Calculated properties

Q: What does DFT (PBEsol) give for monoclinic Cd2Hg2ZnS5 (Cm)?
A: The computed smallest valence-to-conduction band gap at the same k-point is 0.423 eV.

Task: estimate the HSEsol result for a two-dimensional crystal of trigonal Li2HfBr6 (P-31m) (1 layer).
Answer: computed smallest valence-to-conduction band gap at the same k-point 4.571 eV

Task: estimate the HISS result for the (110) facet of tetragonal CdHgTe2 (I-42d) (11.5 Å film).
Answer: computed smallest valence-to-conduction band gap at the same k-point 1.758 eV

Task: estimate the mTASK result for the (100) facet of monoclinic BaHfWN4 (P2_1/m) (10.8 Å film).
Answer: computed smallest valence-to-conduction band gap at the same k-point 2.957 eV

Task: estimate the HSE06+D3 result for a two-dimensional crystal of monoclinic TiCl2 (C2/m) (1 layer).
Answer: computed smallest valence-to-conduction band gap at the same k-point 1.108 eV

Q: What does HSE12 give for the (001) facet of monoclinic FeAuSb4 (P2_1/c) (12.9 Å film) (remark: doubtful)?
A: The computed smallest valence-to-conduction band gap at the same k-point is 0.438 eV.

Q: What does optB86b-vdW give for the (110) facet of monoclinic CuGaOS (P2_1/c) (8.9 Å film)?
A: The computed smallest valence-to-conduction band gap at the same k-point is 1.055 eV.

Q: What does r2SCAN+D3(BJ)-ATM give for the (010) facet of monoclinic Mg2Cd2S3Se (Cm) (6.2 Å film)?
A: The computed smallest valence-to-conduction band gap at the same k-point is 2.863 eV.